Simulation summary

According to LAK on r2SCAN geometries, an H atom (neighbours Ga at 1.65 Å (which has 3 O), Ga at 1.75 Å (4 O); nearest O at 2.49 and 2.52 Å; H at 2.28 Å) at an O vacancy holding two H (charge 0; as two H on metals; the missing O was bonded to 3 Ga; nearest metals Ga at 1.6 Å, Ga at 2.1 Å, Ga at 2.4 Å, In at 3.3 Å and Ga at 3.4 Å) in amorphous In-Ga oxide (In:Ga = 1:1) (remark: such values missed their lab check, which had only other elements; a learned potential made the glass; includes a lasting rearrangement of the glass) has an electric quadrupole coupling constant C_Q of the ²H nucleus of 0.101 MHz and a η (EFG) of 0.06.